Simulation summary

amorphous oxide of In and Zn in the atomic ratio 2:1, O atom (of a hydroxyl; neighbours Zn at 2.11 Å (which has 4 O), In at 2.35 Å (6 O), In at 2.44 Å (6 O); H at 0.972 Å; 0.97 Å from the defect) at interstitial H (charge +1; as a hydroxyl; nearest metals Zn at 2.4 Å, In at 2.8 Å, In at 2.8 Å, In at 2.9 Å and In at 3.2 Å) by LAK on r2SCAN geometries (remark: such values missed their lab check; a learned potential made the glass) => ¹⁷O quadrupolar coupling constant C_Q -6.58 MHz, quadrupole asymmetry parameter η 0.18
NiCl2 adsorbed on Ni/Si-terminated NiSi(111) precovered with 5.2 I per nm², 1.16 nm² cell by r2SCAN+rVV10//rev-vdW-DF2 (remark: the same calculation in rev-vdW-DF2 missed its lab check on clean surfaces; the layer rearranges into a higher form than its reference, and a lower one may exist; it may split as it lands) => binding energy to the surface (negative if bound) -2.72 eV, ΔΔE_ads vs. clean surface (positive = weaker binding) 1.34 eV
monoclinic ZrO2 (P21/c), Ge on Zr's site next to Ti on Zr's site, charge 0 by r2SCAN (remark: such values missed their lab check) => initial-state ΔBE(O 1s) vs. defect-free crystal (single atom at r = 1.2 Å from defect center) 0.02 eV, initial-state EB(defective) − EB(pristine) for O 1s, averaged over 2 atoms 2.1 Å from the defect center 0.23 eV, initial-state ΔBE(O 1s) vs. defect-free crystal (single atom at r = 2.3 Å from defect center) 0.19 eV, initial-state ΔBE(O 1s) vs. defect-free crystal (single atom at r = 2.7 Å from defect center) -0.08 eV, initial-state O 1s core-level binding-energy shift relative to the perfect crystal (single atom 2.9 Å from the defect center, lower value of the 2 inequivalent sites at that distance) -0.12 eV, O 1s BE(defective) − BE(pristine), initial state only, single atom, higher-valued of 2 kinds of site at 2.9 Å from the defect centre 0.06 eV
C (Fd-3m), Sb on C's site, charge 0, spin 1/2, about C3v symmetry, nucleus: C with 3 C at 1.51 Å and 1 Sb at 1.89 Å, 1.89 Å from the atom with the most spin by DD-PBE0 on HSE06 geometries (remark: the cell is far too small for this state) => ¹³C Fermi contact term a 43.7 MHz, dipolar part of the ¹³C hyperfine interaction, (A∥ − A_iso)/2 0.79 MHz, integrated spin magnetization in the atom's Voronoi volume 0.015 electrons
Al(C2H5)3 adsorbed on Al/Ni-terminated NiAl(110) precovered with 1.2 iPr-amd per nm², 1.64 nm² cell, iPr-amd: N,N'-diisopropylacetamidinate by optB88-vdW//rev-vdW-DF2 (remark: the same calculation in rev-vdW-DF2 missed its lab check on clean surfaces; the layer rearranges into a higher form than its reference, and a lower one may exist) => binding energy to the surface (negative if bound) -0.85 eV
hydroxylated hexagonal La2O3(0001), with 10.0 OH per nm², surface O atom (bonded to H and 2 La, and to C of the adsorbate; 0.3 Å above the adsorbate-free surface's top heavy atom) beside intact adsorbed acetic acid, coverage 0.83 per nm² by HSE06 ΔSCF on r2SCAN+rVV10 geometries (remark: its lab check passed, but had no case like this; one of several forms of this termination; the surface is metastable, as it has a lower form; the substrate's O line converged slowly; at best metastable, as a reacted form is lower; a bond of the surface opens; a little less sure, as it converged slowly) => O 1s core-level shift with respect to the substrate line 4.10 eV
bixbyite yttria, silicon replacing yttrium (Si_Y), Y sublattice position coordinated by 6 O atoms, mean separation 2.28 Å, total spin magnetization 0 μB (charge state +1), 1 μB (charge state 0) by r2SCAN (remark: one charge is never the lowest (negative U); the host also self-traps holes; such energies were too low in their lab check) => photon energy of vertical emission on hole capture at charge 0, if radiative 3.05 eV
amorphous In-Zn oxide (In:Zn = 1:5), Zn atom (bonded to 4 O at 1.92 to 2.07 Å) (the higher in coupling of 2 such), defect-free, quenched sample 6 by HSE06 on r2SCAN geometries (remark: such values missed their lab check; a learned potential made the glass) => C_Q (e²qQ/h) of ⁶⁷Zn 25.9 MHz